Simulation summary

Within transition-state theory on r2SCAN+rVV10, the reaction [C6H5O3P]H* + Hf(NMe2)4 → [C6H5O3P]Hf(NMe2)3* + HNMe2 (Hf(NMe2)4 = tetrakis(dimethylamido)hafnium) at a full inhibitor layer of phenylphosphonic acid (bound by PhPO3H2 → PC6H6O3* + ½ H2; 2.0 per nm²) on bare W(110) (1.48 nm² cell, gas at 10 Pa) (remark: not checked against measurements; an upper limit; other bonds change too; with estimated vibrations) is found to have a log10(net TOF / s⁻¹) at 150 °C, without competing reactions of 4.1, a log10(net TOF / s⁻¹) at 250 °C, without competing reactions of 4.1 and a log10(net TOF / s⁻¹) at 350 °C, without competing reactions of 4.0.
The reaction Mo(C6H6)* + H2 → MoH(C6H6)* + H* (with that H on an atom that held the fragment) on amorphous WO3 with 4.1 OH per nm² (a model of tungsten's native oxide), carrying the product of Mo(C6H6)2 → Mo(C6H6)* + C6H6 (1.46 nm² cell, gas at 10 Pa) was studied in transition-state theory on HSE06-D3(BJ)//r2SCAN+rVV10 (remark: not checked against measurements; a higher saddle may lie on the way; a lower path may exist; a spin crossing wasn't calculated; its electronic state is in doubt; one patch of a glass that a learned potential made; the precursor's own reaction is doubtful; the product can fall back, so it assumes a further step that takes 1 s; with estimated vibrations), where its log10(net TOF / s⁻¹) at 150 °C, without competing reactions equals -16.3, its log10(net TOF / s⁻¹) at 250 °C, without competing reactions equals -15.0, its log10(net TOF / s⁻¹) at 350 °C, without competing reactions equals -14.0 and its log10(net TOF / s⁻¹) at 450 °C, without competing reactions equals -13.4.